Calculations on C12H14Br2N2O4Zn (P-1) with r²SCAN yield a r2SCAN-calculated gap in the absence of spin-orbit effects of 3.31 eV.
With r²SCAN, we obtain for Zn₆AuRhBa₂ (Fm3̄m, No. 225) a partial DOS of Ba 5d states at E_F per eV and Ba atom of 1.20, a partial DOS of Rh 4d states at E_F per eV and Rh atom of 0.38, a partial DOS of Au 5d states at E_F per eV and Au atom of 0.050 and a partial DOS of Zn 3d states at E_F per eV and Zn atom of 0.005.
With r²SCAN, we obtain for InPt₆Co (P4/mmm, No. 123) an elastic stiffness C11 of 298 GPa, an elastic stiffness C12 of 200 GPa, an elastic stiffness C13 of 192 GPa, an elastic stiffness C33 of 295 GPa, an elastic stiffness C44 of 85.5 GPa and an elastic stiffness C66 of 93.8 GPa.
Calculations on Sn₂SrGeBr₈ (P2/m, No. 10) with r2SCAN+rVV10 yield a shortest Ge–Br bond length of 2.80 Å, a shortest Sn–Br bond length of 2.96 Å and a shortest Sr–Br bond length of 3.03 Å.